Simulation summary

monoclinic Hf3ZrSeS3Te4 in Cm, #8 by MACE-MPA-0 (machine-learned potential) (remark: doubtful: it includes the strain energy of another functional's geometry) -> ΔE_mix vs. Cm Hf3ZrSe4Te4 and Cm Hf3ZrS4Te4 2.592 meV per atom